## Ag12Cd11Ga11GdTe36Zn (No. 8), (11-1) face
r²SCAN+rVV10 results
γ_surf: 0.46 J m⁻²

## ScNiGa2 (Cmcm), (112) surface, no spin
DFT-r2SCAN results
γ_surf: 1.57 J m⁻²

## C5Y6 (No. 164), (0001) face
r²SCAN+rVV10 results
γ_surf: 0.86 J m⁻²

## Ga3KO5 (No. 33), (111) face
DFT-r2SCAN results
remark: may be polar
γ_surf: 1.04 J m⁻²

## MgOsRuW (No. 216), (331) face
DFT-r2SCAN results
γ_surf: 2.96 J m⁻²

## Ba2PdRh (No. 8), (10-1) face
DFT-r2SCAN results
γ_surf: 0.62 J m⁻²

## Gd2YO3BrF2 (P-3m1), (10-13) surface
r²SCAN+rVV10 results
γ_surf: 0.78 J m⁻²

## Mg2NiN2 (R-3m), (11-20) surface
r²SCAN+rVV10 results
γ_surf: 1.29 J m⁻²

## N3ReTa4 (No. 38), (111) face
DFT-r2SCAN results
γ_surf: 3.00 J m⁻²

## HfPV (No. 62), (210) face
DFT-r2SCAN results
γ_surf: 2.13 J m⁻²

## AsC3F8N3 (No. 15), (201) face
r²SCAN+rVV10 results
γ_surf: 0.14 J m⁻²

## ordered Hf0.5Ti0.5Si2 (No. 38), (102) face, another cut
DFT-r2SCAN results
γ_surf: 1.60 J m⁻²

## Ca3SeTe2 (No. 194), (21-30) face
r²SCAN+rVV10 results
γ_surf: 0.70 J m⁻²

## BMoTc2 (No. 63), (011) face
DFT-r2SCAN results
γ_surf: 3.28 J m⁻²

## Al7Cu2Fe (No. 128), (111) face, no spin
DFT-r2SCAN results
γ_surf: 1.47 J m⁻²

## LaSiTe3 (No. 148), (0001) face
DFT-r2SCAN results
γ_surf: 0.03 J m⁻²

## AlAsSZn (No. 160), (01-18) face
DFT-r2SCAN results
γ_surf: 0.71 J m⁻²

## Li2SSe2Si (No. 36), (100) face
DFT-r2SCAN results
γ_surf: 0.21 J m⁻²

## Ba5Cr2O7 (Immm), (001) surface
DFT-r2SCAN results
γ_surf: 0.48 J m⁻²

## Sr2Ni2GeP (P21), (010) surface, no spin
DFT-r2SCAN results
γ_surf: 1.03 J m⁻²

## F24P8PtRu (No. 38), (031) face
r²SCAN+rVV10 results
remark: perhaps lowered by a distortion
γ_surf: 0.10 J m⁻²

## BaRu2Al9 (P6/mmm), (10-10) surface
DFT-r2SCAN results
γ_surf: 1.26 J m⁻²

## LuCuI4 (Pc), (001) surface
DFT-r2SCAN results
γ_surf: 0.11 J m⁻²

## As3Mn3V2 (No. 193), (11-22) face
r²SCAN+rVV10 results
γ_surf: 1.01 J m⁻²

## ZnTeO4 (P21/c), (010) surface
DFT-r2SCAN results
γ_surf: 1.05 J m⁻²

## BaTaO3 (Pm-3m), (210) surface
DFT-r2SCAN results
γ_surf: 1.32 J m⁻²

## AsCu (No. 194), (10-10) face
DFT-r2SCAN results
γ_surf: 0.54 J m⁻²

## CdN6Sn3Zn2 (No. 82), (110) face
r²SCAN+rVV10 results
γ_surf: 1.81 J m⁻²

## BNbNi (No. 63), (111) face, no spin
DFT-r2SCAN results
γ_surf: 2.67 J m⁻²

## Sc3TlSb2Te2 (R-3m), (0001) surface
DFT-r2SCAN results
γ_surf: 0.21 J m⁻²

## CMo2Nb3Si3 (No. 193), (10-10) face
DFT-r2SCAN results
γ_surf: 2.36 J m⁻²

## Mo2N3 (No. 8), (13-2) face
DFT-r2SCAN results
γ_surf: 2.13 J m⁻²